{"compound": "clean RuAl(110)", "system": "surface Al atom (bonded to 6 Ru and 4 Al, and to F of the adsorbate; level with the adsorbate-free surface's top heavy atom) beside intact adsorbed BF3, coverage 1.00 per nm²", "method": "r2SCAN+rVV10", "shortest Al–Ru bond length [angstrom]": 2.57, "max. Al-Ru bond distance [angstrom]": 2.62, "Al-Al bond length (min) [angstrom]": 2.98, "largest bonded Al–Al distance [angstrom]": 3.00, "r(Al_surf–F_ads) [angstrom]": 2.10}